Calculated properties

When Cs₃Rb₃AlF₈ (R3̄m, #166) is calculated with r2SCAN, the density of states at the Fermi energy is 0.10 per eV per atom.

We ran r2SCAN+U on NaSr₃UO₆ (R3̄c, #167) and found that its U 6d electron count per atom (filled states) is 1.7, its occupied U 6d band center relative to the valence band maximum is -3.99 eV, its U 5f electron count per atom (filled states) is 2.7, its occupied U 5f band center relative to the valence band maximum is -1.66 eV, its O 2p electron count per atom (filled states) is 5.0 and its occupied O 2p band center relative to the valence band maximum is -2.86 eV.

We ran r2SCAN on Ni₄Al₁₁ (P1̄, #2) and found that its minimum Ni–Al interatomic distance is 2.32 Å.

When CsPu(SO4)2 (R-3) is calculated with r2SCAN+U, the formation energy per atom is -2.26 eV atom⁻¹.

We ran r2SCAN+rVV10 on AuC₃NH₅Cl (P2₁/m, #11) and found that its absolute value of the nuclear quadrupole coupling constant of chlorine is 32.2 MHz and its highest NQR transition frequency for Cl is 16.1 MHz.

We ran r2SCAN on Sc₆CoZn₃ (P2₁/m, #11) and found that its magnetization is 0.041 T and its spin polarization at the Fermi level is 34 %.

We ran r2SCAN+U on LaV(PO₄)₂ (C2, #5) and found that its mean La Bader volume is 18.9 Å³, its mean V Bader volume is 8.0 Å³, its mean P Bader volume is 2.8 Å³ and its mean O Bader volume is 14.8 Å³.

When Zr3TiCu2 (P4/mmm) is calculated with r2SCAN, the formation energy per atom is -0.06 eV atom⁻¹.

When Y₃PtZn₃ (Imm2, #44) is calculated with r2SCAN, the Y 4d electron count per atom (filled states) is 2.3, the Y 4d-band center vs. E_F (occupied states) is -1.90 eV, the Pt 5d electron count per atom (filled states) is 9.1, the Pt 5d-band center vs. E_F (occupied states) is -3.57 eV, the Zn 3d electron count per atom (filled states) is 9.9 and the Zn 3d-band center vs. E_F (occupied states) is -7.33 eV.

We ran r2SCAN on Sr3Pd2Ga9 (Immm) and found that its unscreened Drude plasma frequency ħω_p is 3.38 eV, its smallest principal value of unscreened ħω_p is 2.90 eV, its energy of the lowest plasmon mode is 13.03 eV, its localised surface plasmon Q factor (−ε_1/ε_2) for 633 nm light is 0.22, its solar absorptance of an opaque sample is 38 % and its light transmittance τ_v of a 10 nm layer is 22 %.

We ran r2SCAN+rVV10 on C₁₂H₁₀CoN₄O₆V₂ (P1̄, #2) and found that its effective electron mass at 18° to the a* axis is 22 m0 and its electron effective mass at 16° from the b axis is 25 m0.

We ran r2SCAN on ScTi₂Ru (Immm, #71) and found that its λ_dip (reflectance) is 420 nm and its dip reflectivity R_dip is 48 %.

When BaAgF₅ (C2/c, #15) is calculated with r2SCAN, the electron effective mass along b is 3.4 m0 and the effective electron mass at 12° to the a* axis is 10 m0.

When CrRh₂Pt₃ (Fddd, #70) is calculated with r2SCAN, the ⟨q_Bader⟩(Cr) is 1.14 e, the ⟨q_Bader⟩(Rh) is 0.04 e and the ⟨q_Bader⟩(Pt) is -0.41 e.

We ran r2SCAN+U on CuMgPt2O6 (Cmmm) and found that its formation energy per atom is -1.24 eV atom⁻¹.

We ran r2SCAN on Sr₃InGaSn₂ (Imm2, #44) and found that its real part of the dielectric constant at a wavelength of 633 nm is 12 and its imaginary permittivity ε″ at 633 nm is 16.